Computed values

Within harmonic transition-state theory on RPBE//rev-vdW-DF2, the surface reaction AlH<sub>3</sub>_ads → AlH<sub>2</sub>_ads + H_ads on CoAl(110), Al/Co termination is found to have a log10 of the forward rate coefficient in s⁻¹ at 200 °C of 13.0, a log10 of the forward rate coefficient in s⁻¹ at 300 °C of 13.1, a log10 of the forward rate coefficient in s⁻¹ at 400 °C of 13.1, a 300 °C reverse rate constant per site at unit coverages, log10(k/s⁻¹) of 11.9 and a log₁₀ of the surface reaction probability per collision from the gas phase at 300 °C of 0.0. the reaction Al(dmap)(CH3)* → Al(dmap)* + CH3* on Al/Ni-terminated NiAl(110) (dmap: 1-dimethylamino-2-propoxide) was studied in harmonic transition-state theory on r2SCAN+rVV10//rev-vdW-DF2 (remark: the same calculation in rev-vdW-DF2 missed its lab check on barriers), where its log10 of the forward rate coefficient in s⁻¹ at 200 °C equals 0.6, its log10 of the forward rate coefficient in s⁻¹ at 300 °C equals 2.8, its log10 of the forward rate coefficient in s⁻¹ at 400 °C equals 4.4 and its 300 °C reverse rate constant per site at unit coverages, log10(k/s⁻¹) equals 8.1. the reaction MoH2Cp2* + H* → MoH2(Cp)* + CpH* on Si-terminated tetragonal MoSi2(112) was studied in harmonic transition-state theory on rev-vdW-DF2 (remark: this method missed its lab check on barriers; the path may rise further; only an estimate, as no saddle converged; further bonds break past the saddle), where its log10(k<sub>f</sub>/s⁻¹) at 200 °C, per site at unit coverages equals -4.2, its log10(k<sub>f</sub>/s⁻¹) at 300 °C, per site at unit coverages equals -1.1, its log10(k<sub>f</sub>/s⁻¹) at 400 °C, per site at unit coverages equals 1.2 and its 300 °C reverse rate constant per site at unit coverages, log10(k/s⁻¹) equals -14.1. Within harmonic transition-state theory on RPBE//rev-vdW-DF2, *BH<sub>2</sub>Cl → *BH<sub>2</sub> + *Cl over Ir(111) (remark: the barrier may be far too high, as the path may not begin at the reactant's lowest pose; further bonds break past the saddle) is found to have a log10 of the forward rate coefficient in s⁻¹ at 200 °C of 0.4, a log10 of the forward rate coefficient in s⁻¹ at 300 °C of 2.7, a log10 of the forward rate coefficient in s⁻¹ at 400 °C of 4.4, a 300 °C reverse rate constant per site at unit coverages, log10(k/s⁻¹) of 2.5 and a log₁₀ of the surface reaction probability per collision from the gas phase at 300 °C of -3.5.